First-principles data

LaIrGa3 (space group I4mm, no. 107), (1 0 0) slab, 8.6 Å thick
functional: BLYP
remark: doubtful
electronic DOS in a window of about ±0.2 eV centered on the Fermi energy: 0.546 states/eV per atom

HfZr2Ga2 (space group P4/mbm, no. 127), (1 0 0) slab, 7.2 Å thick
functional: r2SCAN
electronic DOS in a window of about ±0.2 eV centered on the Fermi energy: 1.285 states/eV per atom